## ordered MoSb0.5P0.5 (space group Pmn21)
PBEsol results
volume: 16.6 Å³ per atom

## SrAg2GaSn (space group C2)
optPBE-vdW results
volume: 24.5 Å³ per atom

## CaMg2Se3 (space group Immm)
PBEsol results
volume: 22.0 Å³ per atom

## ordered SrSe0.8Te0.2 (space group I4/m)
r2SCAN results
volume: 32.2 Å³ per atom

## Mo2Ru (space group Fd-3m)
r2SCAN results
volume: 15.5 Å³ per atom

## AlBN2 (space group Pmc21), (001) biaxial strain, ε = +1%
r2SCAN results
volume: 8.2 Å³ per atom

## Ga3P2Sb (space group Imm2)
LDA results
volume: 22.0 Å³ per atom

## ordered Cd0.5Zn0.5Se0.75Te0.25 (space group R3m)
LDA results
volume: 26.0 Å³ per atom

## RbNaZn2As2 (space group P-3m1)
HSE06 results
volume: 25.3 Å³ per atom

## NaLi2As (space group Fm-3m)
PET-OMat-S (machine-learned potential) results
volume: 16.6 Å³ per atom

## SnZn4S5 (space group Imm2)
HSE06 results
volume: 22.1 Å³ per atom

## Mg2Y2LuIn (space group P-3m1), (0001) biaxial strain, ε = -0.75%
r2SCAN results
volume: 26.0 Å³ per atom